Calculated properties

formula  space group  case  theory  ionization potential [eV]
ordered Rb<sub>2</sub>Se<sub>0.5</sub>Te<sub>0.5</sub> (11-20)  R-3m  11.6 Å thick  r²SCAN  3.54
Cu1 K1 Te1 (11-20)  P6<sub>3</sub>/mmc  6.6 Å thick  PBEsol  4.26
Al2 Bi1 Sb1  -  (110)-oriented film, approximately 9 Å thick  HISS  5.16
BaInTaO5  -  (110) film, about 11 Å thick (on the ordered crystal's own axes)  HSE06  6.37